Task: estimate the DFT-PBEsol result for B diffusion along the Σ7 (21-30)[0001] symmetric tilt grain boundary in hcp Ru (remark: the same calculation in r2SCAN missed its lab check).
Answer: segregation energy relative to the most stable site in bulk Ru (negative = favourable) -2.08 eV